Computed values

According to DFT-HSE06, tetragonal LaCo₂B₂ [I4/mmm] (under biaxial strain of -3% in the (001) plane, other dimensions fixed) has a DOS within ~0.2 eV of EF of 0.311 states/eV per atom, a strain energy per atom of 31.70 meV atom⁻¹ and a mean biaxial stress (tension positive) of -13.78 GPa.
According to DFT-HSE06, rhombohedral SrNiAuGa [R3m] has a DOS within ~0.2 eV of EF of 0.450 states/eV per atom and a Fermi-surface average of vF of 7.261 10⁵ m/s.
At the TM level, orthorhombic TiCrRu₅Ir [Amm2] shows a DOS within ~0.2 eV of EF of 1.042 states/eV per atom.
At the WC level, tetragonal YZr₂N₃ [I4/mmm] (-0.5% biaxial strain parallel to (001)) shows a DOS within ~0.2 eV of EF of 0.262 states/eV per atom, a strain energy per atom of 1.029 meV atom⁻¹ and a mean biaxial stress (tension positive) of -2.847 GPa.